r²SCAN on r²SCAN+rVV10 geometries gives a surface Ir atom (bonded to 9 Ir, and to Cl and Ta of the adsorbate; 1.2 Å below the adsorbate-free surface's top heavy atom) beside reacted TaCl5 (split into Cl4Ta (on Ir and O) and Cl (on Ir)) on (2×2) phase of fcc-site O on Ir(111) at 1/4 ML coverage (coverage 0.98 per nm²) (remark: other products may be lower) a Bader charge on Ir in the ground state of 0.03 e and a q_Bader(Ir) with the core hole (hole charge included) of -0.12 e.